First-principles data

| compound | symmetry | system | theory | remark | result |
|---|---|---|---|---|---|
| Mn-Fe-Co compound MnFe3Co4 | Im-3m | (211) facet | DFT-r2SCAN | - | surface energy 2.91 J/m2 |
| hafnium titanium carbide (Hf2Ti2C3) | C2/m | - | DFT-r2SCAN | - | volume 13.0 Å³/atom |
| ordered AlSb0.5As0.5 | I-42d | - | DD-RSH-CAM with spin-orbit coupling | - | theoretical excess of the least direct gap over the band gap by DD-RSH-CAM 0.00 eV |
| In2Ru2O7 | Fd-3m | - | DFT-r2SCAN | the magnetic order is undecided | net magnetic moment 0.00 μB/atom |
| atokite (Pd3Sn) | - | - | DFT-PBEsol | - | density 11.59 g/cm³; energy above competing phases -60 meV/atom; states at Fermi level 0.22 per eV per atom |
| calcium cadmium selenide (CaCdSe2) | P-4m2 | (001) facet | r²SCAN+rVV10 | - | surface energy 0.56 J/m2 |
| samarium magnesium palladium oxide (Sm2MgPdO6) | P2_1/c | vanadium substitutional on Pd | r²SCAN, against HSE06's band edges | 4f levels left out | defect's donor level, below the conduction-band bottom 1.08 eV; defect's deepest level, from the nearer band edge 1.08 eV |
| BaMg3GeN4 | Cm | - | DFT-HSE06 | - | complexity factor of the electrons in HSE06 1.5; electron mass in HSE06, in the lightest direction 0.22 mₑ; electron mass in HSE06, in the heaviest direction 1.01 mₑ; least vertical distance from the electrons' band to the next, near its edge, in HSE06 0.85 eV; assured complexity factor of the electrons in HSE06 1.1; assured density-of-states mass of the electrons in HSE06 0.34 mₑ |
| beta-CdP2 | - | N at an interstitial site | r²SCAN, against HSE06's band edges | - | defect's donor level, below the conduction-band bottom 1.42 eV; defect's acceptor level, above the valence-band top 1.09 eV; defect's deepest level, from the nearer band edge 1.05 eV |
| Sr3Ga3TaSi2O14(02-21) surface | P321 | - | DFT-r2SCAN | - | surface energy 1.23 J/m2 |
| zirconium germanide (ZrGe2) | Cmcm | (130) facet | DFT-r2SCAN | - | work function 4.16 eV |
| Dy-Mn-Os compound DyMnOs | Imma | - | DFT-r2SCAN | - | formation energy -0.32 eV/atom |
| ordered Ga0.5Al0.5Sb | I-42d | - | DFT-HSE06 | - | theoretical band gap 1.42 eV |
| Sc2TeSe2 | Fddd | - | HSE06+D3 | - | net magnetic moment 0.00 μB/atom |
| zinc blende CdTe | - | - | the study of doping limits (r²SCAN+rVV10, against HSE06's band edges) | - | n-type doping limit below the conduction-band bottom -0.28 eV; p-type doping limit above the valence-band top -0.25 eV; higher doping limit -0.25 eV |
| potassium gadolinium copper selenide (KGd2CuSe4) | Cmcm | - | DFT-HSE06 | - | theoretical band gap 1.66 eV |
| LaFe(BO3)2 | R-3 | - | r²SCAN+U | - | net magnetic moment 0.00 μB/atom |
| ZnNiSi2O6 | Pbca | neutral Ni vacancy | r²SCAN+U | - | change of the net moment by a vacancy 4 μB |
| nickel tantalum sulfide (Ni2Ta9S6) | P-62m | - | r²SCAN+rVV10 | - | shear modulus 69 GPa; Young's modulus 178 GPa |
| platinum germanide (Pt5Ge) | C2/m | - | DFT-r2SCAN | - | density 18.93 g/cm³; energy above competing phases 16 meV/atom; cohesive energy 5.58 eV/atom; states at Fermi level 0.67 per eV per atom |
| tetragonal spinel Zn2GeO4(001) surface | - | - | DFT-r2SCAN | may be polar | surface energy 1.65 J/m2 |
| lanthanum scandium indium oxide (La11ScIn20O48) | F222 | - | DFT-HSE06 | - | volume 14.7 Å³/atom |
| lithium hafnium nitride (LiHf2N3) | Cmcm | - | DFT-r2SCAN | - | volume 13.4 Å³/atom |
| Cu-Ga-Al compound Cu7GaAl4 | P-1 | - | the RPA on formation and cohesion (on r²SCAN's orbitals) | - | formation energy by the RPA -0.16 eV per atom; cohesive energy by the RPA 3.36 eV per atom |